Calculated properties

ScAl2B28 (space group P1) by r²SCAN shifted to the HSE06 gap => calculated E_onset − E_g 0.12 eV, direct absorption onset at α = 10 μm⁻¹ 0.87 eV, linear absorption coefficient (direct transitions, 589 nm) 11 per μm, photovoltaic efficiency limit of a 0.5 μm film from direct optical transitions 19.4 %
CoFeAlSe4 (space group P4_122) by r²SCAN shifted to the HSE06 gap => calculated E_onset − E_g 0.06 eV, direct absorption onset at α = 10 μm⁻¹ 1.91 eV, linear absorption coefficient (direct transitions, 589 nm) 24 per μm, photovoltaic efficiency limit of a 0.5 μm film from direct optical transitions 25.2 %
C12H14I2N2 (space group P2_1/c) by r²SCAN+rVV10 shifted to the HSE06 gap => calculated E_onset − E_g 0.04 eV, direct absorption onset at α = 10 μm⁻¹ 2.11 eV, linear absorption coefficient (direct transitions, 589 nm) 8.9 per μm, photovoltaic efficiency limit of a 0.5 μm film from direct optical transitions 16.9 %
BaAu2As4 (space group Fddd) by r²SCAN+rVV10 shifted to the HSE06 gap => calculated E_onset − E_g 0.60 eV, direct absorption onset at α = 10 μm⁻¹ 1.79 eV, linear absorption coefficient (direct transitions, 589 nm) 18 per μm, photovoltaic efficiency limit of a 0.5 μm film from direct optical transitions 14.1 %
Ba8Bi4O17 (space group Cm) by r²SCAN shifted to the HSE06 gap => calculated E_onset − E_g 0.01 eV, direct absorption onset at α = 10 μm⁻¹ 2.40 eV, linear absorption coefficient (direct transitions, 589 nm) 6.5 per μm, photovoltaic efficiency limit of a 0.5 μm film from direct optical transitions 22.9 %
CsKPtBi2 (space group Pmma) by r²SCAN shifted to the HSE06 gap + spin-orbit coupling => calculated E_onset − E_g 0.04 eV, direct absorption onset at α = 10 μm⁻¹ 0.88 eV, linear absorption coefficient (direct transitions, 589 nm) 28 per μm, photovoltaic efficiency limit of a 0.5 μm film from direct optical transitions 17.0 %
Mo5O12F3 (space group P1) by r²SCAN+U shifted to the HSE06 gap => calculated E_onset − E_g 0.35 eV, direct absorption onset at α = 10 μm⁻¹ 0.68 eV, linear absorption coefficient (direct transitions, 589 nm) 11 per μm, photovoltaic efficiency limit of a 0.5 μm film from direct optical transitions 2.3 %
tetragonal BiOI by r²SCAN+rVV10 shifted to the HSE06 gap => calculated E_onset − E_g 0.52 eV, direct absorption onset at α = 10 μm⁻¹ 3.53 eV, linear absorption coefficient (direct transitions, 589 nm) 0.00 per μm, photovoltaic efficiency limit of a 0.5 μm film from direct optical transitions 5.7 %
K2Pa2NpSe6 (space group C2/m) by r²SCAN+rVV10 shifted to the HSE06 gap => calculated E_onset − E_g 0.06 eV, direct absorption onset at α = 10 μm⁻¹ 0.67 eV, linear absorption coefficient (direct transitions, 589 nm) 10 per μm, photovoltaic efficiency limit of a 0.5 μm film from direct optical transitions 6.1 %
Zn3BeTe4 (space group I-42m) by r²SCAN shifted to the HSE06 gap + spin-orbit coupling => calculated E_onset − E_g 0.11 eV, direct absorption onset at α = 10 μm⁻¹ 3.38 eV, linear absorption coefficient (direct transitions, 589 nm) 0.00 per μm, photovoltaic efficiency limit of a 0.5 μm film from direct optical transitions 9.6 %
BaO (space group P6_3/m) by r²SCAN+rVV10 shifted to the HSE06 gap => calculated E_onset − E_g 1.11 eV, direct absorption onset at α = 10 μm⁻¹ 4.16 eV, linear absorption coefficient (direct transitions, 589 nm) 0.00 per μm, photovoltaic efficiency limit of a 0.5 μm film from direct optical transitions 1.1 %
LaSc3Te6 (space group P2_1/m) by r²SCAN+rVV10 shifted to the HSE06 gap => calculated E_onset − E_g 0.52 eV, direct absorption onset at α = 10 μm⁻¹ 1.84 eV, linear absorption coefficient (direct transitions, 589 nm) 20 per μm, photovoltaic efficiency limit of a 0.5 μm film from direct optical transitions 11.6 %